Simulation summary

* reaction Ti(N(CH3)2)2Cp(NH)* + H* → Ti(N(CH3)2)Cp(NH)* + HN(CH3)2* on N/Ti-terminated TiN(100): rev-vdW-DF2 titanium-nitrogen distance in the activated complex (bond being broken) 3.01 Å, TS N···H distance (bond formation) 1.73 Å, abs(ν_imag) at the TS, rigid slab 77 cm^-1, net charge on the adsorbate at the saddle point (Bader partitioning) -0.55 e, change in forward activation energy on including zero-point energy 0.12 eV